Calculated properties

PBEsol predicts that the (1 0 0) orthorhombic ZrPtSi2 surface (Pmn2_1) (film thickness 4.1 Å) has a surface formation energy of 1.48 J m-2.
PET-OMat-S (machine-learned potential) predicts that the (0 1 0) monoclinic Fe2Ni3Al5 surface (C2/m) (film thickness 4.0 Å) has a surface formation energy of 1.80 J m-2.
PBE+D3(BJ) gives the (11-20) rhombohedral ordered Mg0.5Zn0.5O surface (R-3m) (film thickness 9.1 Å) (remark: doubtful: it includes the strain energy of another functional's geometry) a surface formation energy of 2.15 J m-2.
r2SCAN gives the (0 1 0) orthorhombic ZrO2 surface (Pnma) (film thickness 4.0 Å) (remark: doubtful: it includes the strain energy of another functional's geometry) a surface formation energy of 0.61 J m-2. In experiments on ZrO2 (amorphous), the mean surface energy is 0.5 J/m² (surface in air, drop solution calorimetry).